Eliashberg theory (on r2SCAN's linear response, with PBEsol's spin-orbit correction) predicts that SrTa2Ir2 (space group I4/mmm) has a Sommerfeld coefficient γ (r2SCAN, SOC-corrected where applicable) of 9.28 mJ/(mol K²), a T_c (anisotropic Eliashberg, r2SCAN, any SOC correction included) of 0.0 K, an electron-phonon coupling strength of 0.29, a r2SCAN superconducting transition temperature from isotropic Eliashberg theory including any spin-orbit correction of 0.0 K, a λ_ep⟨(ħω)²⟩ in r²SCAN, including any correction for spin–orbit coupling of 72 meV² and a logarithmically averaged phonon energy ħω_log of 13.5 meV.
Eliashberg theory (on r2SCAN's linear response, with PBEsol's spin-orbit correction) predicts that Ta3Nb2B6 (space group Cmmm) has a Sommerfeld coefficient γ (r2SCAN, SOC-corrected where applicable) of 8.19 mJ/(mol K²), a T_c (anisotropic Eliashberg, r2SCAN, any SOC correction included) of 0.0 K, an electron-phonon coupling strength of 0.33, a superconducting T_c within the isotropic approximation to Eliashberg theory of 0.0 K, a λ_ep⟨(ħω)²⟩ in r²SCAN, including any correction for spin–orbit coupling of 656 meV² and an ω_log (r2SCAN, with any SOC correction) of 32.2 meV.